Computed values

We ran HSE06 on r²SCAN+rVV10 geometries on single-layer CuLaP<sub>2</sub>S<sub>6</sub> with the CuInP<sub>2</sub>S<sub>6</sub> structure (PE phase, fixed FE cell) (remark: not checked against measurements) and found that its ΔE relative to the polar state is 270.34 meV per 10-atom cell.
When monolayer AgLaP2S6 in the CuInP2S6 structure (antipolar phase with polarization reversed in every other row of cells, on the polar lattice) is calculated with GGA-PBEsol (remark: not checked against measurements), the ΔE relative to the polar state is 26.9 meV per 10-atom cell.
When single-layer CuLaP<sub>2</sub>Se<sub>6</sub> with the CuInP<sub>2</sub>S<sub>6</sub> structure (in a form with the mobile ion in the middle plane, moved towards the phosphorus, on the polar form's lattice) is calculated with r²SCAN (remark: not checked against measurements), the ΔE relative to the polar state is 124.69 meV per 10-atom cell.
When single-layer AgSbP<sub>2</sub>Se<sub>6</sub> with the CuInP<sub>2</sub>S<sub>6</sub> structure (paraelectric phase, fully relaxed) is calculated with GGA-PBEsol (remark: not checked against measurements), the ΔE relative to the polar state is 34.3 meV per 10-atom cell.